formula & symmetry & method & real part of the dielectric constant at a wavelength of 633 nm & imaginary part of the dielectric function at 633 nm \\
\hline
MgNbPd4 & C2/m & DFT (r2SCAN) & 0.90 & 25 \\
fluorite-type copper dialuminide & - & DFT (r2SCAN) & 0.98 & 4.4 \\
ZrPd7Ge2 & I4/mmm & DFT (r2SCAN) & 11 & 35 \\
V5As & Cmmm & DFT (r2SCAN) & 2.4 & 23 \\
Zr3Rh2AuAl3 & P-62m & DFT (r2SCAN) & 1.9 & 25 \\
Zr2InN & R-3m & DFT (r2SCAN) & 0.38 & 26 \\
HfZrCuGe4 & Cmcm & DFT (r2SCAN) & 3.0 & 28 \\
Ba2PdGa3Al4 & P-4m2 & DFT (r2SCAN) & 2.6 & 28 \\
FrInBi2 & C2/c & r2SCAN+rVV10 & 14 & 12 \\
V2NiGa & P4/mmm & DFT (r2SCAN) & 1.7 & 25 \\
La8PtZn2 & C2/m & DFT (r2SCAN) & -12 & 24 \\
ScZr3Ir2 & Pmc21 & DFT (r2SCAN) & 4.5 & 19 \\